Calculated properties

compound & symmetry & case & method & remark & result \\
\hline
orthorhombic PbHf$_2$SiO$_8$ & Cmm2 & - & mTASK & - & harmonic mean of the directional hole effective masses 2.075 m0 \\
cubic AlPtTi$_6$ & Pm-3 & - & DFT-PBEsol & - & K$_0$ 141 GPa \\
rhombohedral ordered Zn$_{0.5}$Mg$_{0.5}$Se$_{0.25}$Te$_{0.75}$ & R3m & +1% uniaxial strain along [11-20] & hybrid DFT (HSE06) & - & calculated lowest direct band-gap energy E$_{dir}$ 2.364 eV; strain-induced change in total energy 0.490 meV per atom; uniaxial stress (tension positive) 0.529 GPa \\
tetragonal Cu$_4$Al$_2$Ca & I4/mmm & - & DFT (r2SCAN) & - & ρ(300 K) 9.5 uOhm cm \\
Ba3OS2 & P-3m1 & - & DFT-PBEsol & - & K$_0$ 52 GPa \\
chalcopyrite CuBSe2 & I-42d & +3% uniaxial strain along [110], other dimensions held & RS-DDH & - & calculated lowest direct band-gap energy E$_{dir}$ 2.256 eV \\
tetragonal AlInMg$_2$Sr & I4mm & - & DFT (LDA) & - & formation energy from the elements -0.25 eV/atom \\
tetragonal NiPt$_5$ & P4/mmm & - & hybrid DFT (HSE06) & doubtful & magnetization M 0.55 μB per atom \\
orthorhombic ordered Sb$_{1.5}$P$_{1.5}$AsAl & Imm2 & - & DFT (r2SCAN) & - & lowest zone-center optical phonon frequency (negative if imaginary) -47.62 cm-1 \\
KCdSb & P63/mmc & - & DFT (r2SCAN) & - & harmonic mean of the directional hole effective masses 0.080 m0 \\
Sn2CSi5 & P-42m & - & hybrid DFT (HSE06) & - & average DOS within approximately ±0.2 eV of the Fermi level 0.107 states/eV per atom; Hill shear modulus 52.96 GPa; E$_{Hill}$ 133.3 GPa; C$_{11}$ 140.7 GPa; C$_{12}$ 67.47 GPa; C$_{13}$ 63.84 GPa \\
orthorhombic Al$_5$Mo$_3$ & Fmm2 & - & DFT-PBEsol & doubtful: it relaxed to a cell whose proportions differ from the given one's by over 8% & formation energy from the elements -0.14 eV/atom \\
trigonal Pb$_3$GeSn$_2$ & P3m1 & - & optB88-vdW & - & lowest zone-center optical phonon frequency (negative if imaginary) 20.71 cm-1 \\
HfTi4S10 & C2/m & - & r²SCAN+rVV10 & - & formation energy from the elements -1.64 eV/atom \\
rhombohedral Ga$_4$In$_3$P$_7$ & R3m & - & DFT-PBEsol & doubtful & static ε$_r$ 13.7 \\
monoclinic ordered In$_{0.5}$Ga$_{0.5}$N & Cm & - & DFT (r2SCAN) & - & K$_0$ 162 GPa \\